DFT results

A nearest-neighbor La_Zr–Sc_Zr pair in m-ZrO2 (charge -1, spin 1/2, about C1 symmetry, nucleus: O with 1 Sc at 2.04 Å, 1 Zr at 2.09 Å, 1 O at 2.12 Å and 1 La at 2.37 Å, with the most spin) was studied in HSE06 (remark: this charge is never the stable one), where its ¹⁷O A-tensor eigenvalue of smallest magnitude equals 17.8 MHz, its ¹⁷O A-tensor eigenvalue of intermediate magnitude equals 18.9 MHz, its ¹⁷O HFC principal value A_ii (greatest in magnitude) equals -219 MHz and its core-polarisation term of the isotropic ¹⁷O HFCC equals 68.3 MHz.